Calculated properties

Fm-3m HfC(100) on P-3m1 NiTe2(0001) by r2SCAN+rVV10 => work of interfacial separation 0.861 J/m^2, closest atomic contact across the interface 3.01 Å, contact potential across the interface -0.468 eV
Pnma Ca3AsN(100) on Pm-3m Ca3BiN(110) by r2SCAN+rVV10 => work of interfacial separation 2.08 J/m^2, closest atomic contact across the interface 2.41 Å, interfacial dipole energy -0.190 eV
film of cubic ZnS(110) on post-perovskite CaPtO₃(110) by r2SCAN+rVV10 with HSE06 band edges => valence band offset ΔEv (positive if lower in CaPtO₃) -0.782 eV, conduction band offset ΔEc (positive if lower in CaPtO₃) -0.487 eV
orthorhombic SrZnO₂(001)/cubic Ge(111) stack by r2SCAN+rVV10 => work of interfacial separation 1.38 J/m^2, closest atomic contact across the interface 1.91 Å, interfacial dipole energy -2.34 eV